Simulation summary

[PBE+D3(BJ)] ZrTiI8 in C2, No. 5: theoretical smallest direct gap = 1.058 eV
[LDA] V3Mn3Sn2 in Pm, No. 6, at 5 GPa (remark: doubtful): theoretical band gap = 0.00 eV